Calculated properties

compound; symmetry; case; functional; remark; result
(110)-oriented intermetallic ScZr2Bi surface; Cmcm; thickness t = 8.3 Å; DFT-HSE06; doubtful: it includes the strain energy of another functional's geometry; surface energy 1.7 J/m2
Pd5Sn; R32; neutral Sn vacancy, 24-atom cell, Sn-rich; DFT-PBEsol; -; formation energy 3.9 eV
(10-10)-oriented intermetallic Ba2Ag3In6 surface; P-62m; thickness t = 14.9 Å; PET-OMAD-S (machine-learned potential); -; surface energy 0.6 J/m2
TiPd2Zn; I4/mmm; V substituting for Ti, 1 in 8; DFT-PBEsol; -; "spin polarisation near the Fermi level 9.24 %; net spin moment of the cell 1.597 μB; largest spin moment on one atom 1.548 μB"
(110)-oriented In3P2Sb surface; Cmc21; thickness t = 4.2 Å; HISS+SOC; doubtful: it includes the strain energy of another functional's geometry; surface energy 0.5 J/m2
titanium iron silicide TiFe2Si; Fm-3m; -; vdW-DF2; -; bulk modulus 200 GPa
lanthanum iridium germanide LaIrGe; P213; -; DFT-HSE06; -; density of states within about 0.4 eV of the Fermi level 0.272 states/eV per atom
α-Sr2VO4; I4/mmm; (100) surface, 3.8 Å film; MACE-MPA-0 (machine-learned potential); -; surface energy 0.7 J/m2